Calculated properties

GGA-PBEsol gives magnesium zinc sulfide (MgZn4S5) (R3m) ((0001)-plane biaxial strain: +3%) a volume of 20.7 Å³ per atom.
GGA-PBEsol predicts that cubic perovskite AlO3Y (Pm-3m) has an elastic constant C44 of 153.0 GPa.
DFT-LDA predicts that BGaP2 (P3m1) has an energy of formation of -0.17 eV per atom.
GGA-PBE predicts that a two-dimensional structure of indium iodide (InI) (+0.5% in-plane uniaxial strain perpendicular to the shortest lattice vector) has a theoretical smallest direct gap of 2.131 eV.